First-principles data

PBE+D3(BJ) run on In2TeSe (R3m, no. 160) (remark: doubtful: the gap is so narrow that the bands may be crossed or inverted) finished: calculated minimum direct band gap = 0.114 eV